First-principles data

According to PBEsol (partly with r2SCAN force constants) + T-matrix and Boltzmann transport, substitutional Y (YSi) in diamond cubic Si (1×10²⁰ cm⁻³ defects in the -1 charge state, Y displaced from the lattice site on relaxation, without phonon–carrier scattering) (remark: the same calculation in r2SCAN missed its lab check on dopants that give free carriers; from a small supercell, whose images affect the defect strongly; rough, as it relaxed to another structure than r2SCAN's; that move may be an artifact of one k-point; rough, as its distortion may be an artifact of one k-point) has an average defect scattering rate of 1 THz phonons from the force-constant difference alone of 0.93 ns⁻¹, an average defect scattering rate of 1.5 THz phonons from the force-constant difference alone of 7.3 ns⁻¹, an average defect scattering rate of 2 THz phonons from the force-constant difference alone of 190 ns⁻¹, an average defect scattering rate of 3 THz phonons from the force-constant difference alone of 240 ns⁻¹, an average defect scattering rate of 4 THz phonons from the force-constant difference alone of 180 ns⁻¹ and an average defect scattering rate of 6 THz phonons from the force-constant difference alone of 160 ns⁻¹.

According to PBEsol (partly with r2SCAN force constants) + T-matrix and Boltzmann transport, a Hf-on-C substitution (HfC) in 4H-SiC (4H, C h-site, q = 0, off-site relaxed Hf, akin to an interstitial plus adjacent vacancy, n_def = 1 × 10^20 cm^-3) (remark: the same calculation in r2SCAN missed its lab check; from a small supercell, whose images affect the defect strongly; rough, as it relaxed to another structure than r2SCAN's; that move may be an artifact of one k-point; rough, as its distortion may be an artifact of one k-point) has an average defect scattering rate of 2 THz phonons from the force-constant difference alone of 1.6 ns⁻¹, an average defect scattering rate of 3 THz phonons from the force-constant difference alone of 18 ns⁻¹, an average defect scattering rate of 4 THz phonons from the force-constant difference alone of 250 ns⁻¹, an average defect scattering rate of 6 THz phonons from the force-constant difference alone of 140 ns⁻¹, an average defect scattering rate of 8 THz phonons from the force-constant difference alone of 190 ns⁻¹ and an average defect scattering rate of 12 THz phonons from the force-constant difference alone of 170 ns⁻¹.

According to PBEsol (partly with r2SCAN force constants) + T-matrix and Boltzmann transport, a Ge-on-Ga substitution (GeGa) in monoclinic Ga2O3 (Ga tetrahedral site, q = +1, defect density 1e20 cm⁻³, without phonon–carrier scattering) (remark: the same calculation in r2SCAN missed its lab check on dopants that give free carriers; the defect's scattering is probably a little low; the longest shear waves are probably too slow) has an average defect scattering rate of 1 THz phonons from the force-constant difference alone of 0.025 ns⁻¹.

According to PBEsol (partly with r2SCAN force constants) + T-matrix and Boltzmann transport, interstitial Si in BN (F-43m) (neutral, 1e20 defects/cm³) (remark: the same calculation in r2SCAN missed its lab check; from a small supercell, whose images affect the defect strongly) has an average defect scattering rate of 3 THz phonons from the force-constant difference alone of 10 ns⁻¹, an average defect scattering rate of 4 THz phonons from the force-constant difference alone of 69 ns⁻¹, an average defect scattering rate of 6 THz phonons from the force-constant difference alone of 360 ns⁻¹, an average defect scattering rate of 8 THz phonons from the force-constant difference alone of 110 ns⁻¹, an average defect scattering rate of 12 THz phonons from the force-constant difference alone of 190 ns⁻¹ and an average defect scattering rate of 16 THz phonons from the force-constant difference alone of 190 ns⁻¹.

At the PBEsol (partly with r2SCAN force constants) + T-matrix and Boltzmann transport level, an As-on-In substitution (AsIn) in ZnInGaO4 (No. 160) (ordered cell, neutral defect density 1e20 cm⁻³) (remark: the same calculation in r2SCAN missed its lab check; the real, disordered material conducts heat much less well) shows an average defect scattering rate of 0.5 THz phonons from the force-constant difference alone of 0.017 ns⁻¹, an average defect scattering rate of 1 THz phonons from the force-constant difference alone of 0.33 ns⁻¹, an average defect scattering rate of 1.5 THz phonons from the force-constant difference alone of 70 ns⁻¹, an average defect scattering rate of 2 THz phonons from the force-constant difference alone of 25 ns⁻¹, an average defect scattering rate of 3 THz phonons from the force-constant difference alone of 62 ns⁻¹ and an average defect scattering rate of 4 THz phonons from the force-constant difference alone of 47 ns⁻¹.

At the r2SCAN + T-matrix and Boltzmann transport level, a Sn-on-Al substitution (SnAl) in w-AlN (+1 charge state, 1 × 10²⁰ defects per cm³, excluding phonon scattering by free carriers) (remark: this method missed its lab check on dopants that give free carriers; the defect's scattering is probably a little low) shows an average defect scattering rate of 2 THz phonons from the force-constant difference alone of 0.056 ns⁻¹, an average defect scattering rate of 3 THz phonons from the force-constant difference alone of 0.38 ns⁻¹, an average defect scattering rate of 4 THz phonons from the force-constant difference alone of 1.5 ns⁻¹, an average defect scattering rate of 6 THz phonons from the force-constant difference alone of 15 ns⁻¹, an average defect scattering rate of 8 THz phonons from the force-constant difference alone of 51 ns⁻¹ and an average defect scattering rate of 12 THz phonons from the force-constant difference alone of 17 ns⁻¹.

According to PBEsol (partly with r2SCAN force constants) + T-matrix and Boltzmann transport, a B-on-Al substitution (BAl) in B3 AlP (neutral defects at 1e20 cm⁻³) (remark: the same calculation in r2SCAN missed its lab check) has an average defect scattering rate of 1 THz phonons from the force-constant difference alone of 0.061 ns⁻¹, an average defect scattering rate of 1.5 THz phonons from the force-constant difference alone of 0.36 ns⁻¹, an average defect scattering rate of 2 THz phonons from the force-constant difference alone of 1.5 ns⁻¹, an average defect scattering rate of 3 THz phonons from the force-constant difference alone of 18 ns⁻¹, an average defect scattering rate of 4 THz phonons from the force-constant difference alone of 67 ns⁻¹ and an average defect scattering rate of 6 THz phonons from the force-constant difference alone of 100 ns⁻¹.

According to PBEsol (partly with r2SCAN force constants) + T-matrix and Boltzmann transport, Zr on C's site in C (Fd-3m) (neutral, 1e20 defects/cm³) (remark: the same calculation in r2SCAN missed its lab check; from a small supercell, whose images affect the defect strongly) has an average defect scattering rate of 4 THz phonons from the force-constant difference alone of 0.51 ns⁻¹, an average defect scattering rate of 6 THz phonons from the force-constant difference alone of 2.8 ns⁻¹, an average defect scattering rate of 8 THz phonons from the force-constant difference alone of 10 ns⁻¹, an average defect scattering rate of 12 THz phonons from the force-constant difference alone of 140 ns⁻¹, an average defect scattering rate of 16 THz phonons from the force-constant difference alone of 190 ns⁻¹ and an average defect scattering rate of 24 THz phonons from the force-constant difference alone of 130 ns⁻¹.